With HSE06 on r2SCAN geometries, we obtain for an O atom (neighbours Ga at 1.90 Å (which has 4 O), Ga at 1.90 Å (5 O), Zn at 2.03 Å (5 O), Zn at 2.23 Å (4 O); 3.82 Å from the defect) at an O vacancy holding two H (charge 0; as two H on metals; the missing O was bonded to 2 In and 2 Zn; nearest metals In at 1.9 Å, In at 2.2 Å, Zn at 2.3 Å, Zn at 2.3 Å and Ga at 3.4 Å) in amorphous InGaZnO4 of low density (5.24 g/cm³) (remark: such values missed their lab check; a learned potential made the glass) a ¹⁷O quadrupole coupling C_Q (eQV_zz/h) of 3.89 MHz and an EFG asymmetry parameter η of 0.67.